{"formula": "amorphous SiO2 with 4.1 OH/nm²", "case": "reaction O-H* + SiPh(OMe)3 → O-SiPh(OMe)2* + MeOH (SiPh(OMe)3 = trimethoxy(phenyl)silane), surface cell area 1.45 nm²", "xc": "optB88-vdW//r2SCAN+rVV10", "remark": "r2SCAN+rVV10 missed its lab check on barriers; one patch of a glass that a learned potential made; the slab has a lower form", "activation barrier relative to the adsorbed state [eV]": 1.36, "transition-state energy relative to the separated reactants [eV]": -0.40}
{"formula": "H-capped silicon (100)-(2×1) surface, one H on each atom of the dimers", "case": "reaction Si-H* + HfCp(OMe)3 → Si-OMe* + HfH(C5H5)(OMe)2 (HfCp(OMe)3 = (cyclopentadienyl)trimethoxohafnium), surface cell area 1.18 nm²", "xc": "r2SCAN+rVV10", "remark": "this method missed its lab check on barriers; the saddle covers only part of the step", "activation barrier relative to the adsorbed state [eV]": 0.67, "transition-state energy relative to the separated reactants [eV]": 0.13}